First-principles data

Formula  Space group  Functional  Result
Br6PtSr  C2/c, no. 15  r2SCAN+rVV10  average Bader volume per Sr atom 19.5 Å3; average Bader volume per Pt atom 16.0 Å3; average Bader volume per Br atom 33.1 Å3
Bi2IrSr6  P-62m, no. 189  r2SCAN+rVV10  average Bader volume per Sr atom 23.5 Å3; average Bader volume per Ir atom 58.3 Å3; average Bader volume per Bi atom 59.1 Å3